{"compound": "pristine Co(0001)", "system": "ordered monolayer of the amine C12H27N (R-NH2 → RNH2*, R = dodecyl), 4.76 molecules per nm², 1 per cell", "method": "rev-vdW-DF2", "remark": "not checked against measurements; uncertain by about 0.2 μB", "coating-induced spin moment change of the ferromagnetic slab [μB per molecule]": -0.3}